First-principles data

A neutral In-on-Al antisite in InGa2AlP4 (Amm2) (32-atom cell, from the pure elements) was studied in MS2 (remark: doubtful: it includes the strain energy of another functional's geometry), where its E<sub>f</sub> equals 1.12 eV. Within DFT (PBE), v<sub>Hg</sub><sup>×</sup> in Mg-Hg compound Mg<sub>5</sub>Hg<sub>3</sub> (P6<sub>3</sub>/mcm) (in the mercury-rich limit, using a cell of 32 atoms) is found to have an E<sub>f</sub> of 1.08 eV. A neutral Mo-on-Te antisite (site 3 of 3) in Mo2SeTe3 (P3m1) (24-atom cell, from the pure elements) was studied in DFT (LDA) (remark: doubtful: it includes the strain energy of another functional's geometry), where its E<sub>f</sub> equals 4.45 eV. Within DFT (PBEsol), a neutral Ge vacancy (site 2 of 2) in HfZrGe2O8 (I-4m2) (36-atom cell, from the pure elements) is found to have an E<sub>f</sub> of 11.58 eV. Within DFT (LDA), v<sub>Li</sub><sup>×</sup> in lithium iron phosphide LiFeP (P4/nmm) (24-atom supercell, elemental reference states) is found to have an E<sub>f</sub> of 1.83 eV. A neutral H interstitial in gray As (R-3m) (32-atom cell, from the pure elements) was studied in PET-OMAD-S (machine-learned potential) (remark: doubtful: it relaxed to a cell whose proportions differ from the given one's by over 8%), where its E<sub>f</sub> equals 0.89 eV. Within DFT (r2SCAN), B<sub>i</sub><sup>×</sup> in AlB2-type yttrium diboride (Y-rich chemical potentials, 36 atoms per supercell, biaxial ε<sub>∥</sub> = -1% in (0001)) (remark: doubtful: it includes the strain energy of another functional's geometry) is found to have an E<sub>f</sub> of 3.29 eV. Within DFT (r2SCAN), C<sub>i</sub><sup>×</sup> in titanium mercury carbide Ti<sub>2</sub>HgC<sub>2</sub> (P4mm) (40-atom supercell, elemental reference states) is found to have an E<sub>f</sub> of 1.95 eV. V<sub>O</sub><sup>×</sup> (next to 2 Ir and 1 Rh) in rhodium iridium oxide RhIrO<sub>4</sub> (Cmmm) (24-atom supercell, elemental reference states) was studied in DFT (PBEsol), where its E<sub>f</sub> equals 3.29 eV. Si<sub>Ge</sub><sup>×</sup> (site 5 of 5) in SiGe (Imm2) (in the silicon-rich limit, using a cell of 30 atoms) was studied in DFT (PBEsol), where its E<sub>f</sub> equals 0.04 eV. Sc<sub>i</sub><sup>×</sup> in scandium indium gallium oxide Sc<sub>2</sub>InGaO<sub>6</sub> (R3) (40-atom supercell, elemental reference states) was studied in MACE-MPA-0 (machine-learned potential), where its E<sub>f</sub> equals -0.67 eV. V<sub>Cr</sub><sup>×</sup> in copper thiochromite (CuCr<sub>2</sub>S<sub>4</sub>) (I4<sub>1</sub>/amd) (28-atom supercell, elemental reference states) was studied in DFT (PBEsol) (remark: doubtful: it includes the strain energy of another functional's geometry), where its E<sub>f</sub> equals 3.63 eV. Within DFT (PBEsol), Ca<sub>Mg</sub><sup>×</sup> in calcium magnesium oxide CaMgO<sub>4</sub> (P2<sub>1</sub>/c) (24-atom supercell, elemental reference states) is found to have an E<sub>f</sub> of -0.32 eV. Within DFT (PBE), Cu<sub>i</sub><sup>×</sup> in sodium chloride (NaCl) (in the sodium-rich limit, using a cell of 32 atoms) is found to have an E<sub>f</sub> of 4.27 eV. V<sub>O</sub><sup>×</sup> (3-fold site) in copper cadmium tin oxide Cu<sub>2</sub>CdSnO<sub>4</sub> (P312) (24-atom supercell, elemental reference states) was studied in MACE-MPA-0 (machine-learned potential), where its E<sub>f</sub> equals 3.75 eV. Within DFT (PBE), v<sub>Ta</sub><sup>×</sup> in θ-tantalum nitride (in the nitrogen-rich limit, using a cell of 36 atoms) is found to have an E<sub>f</sub> of 1.05 eV.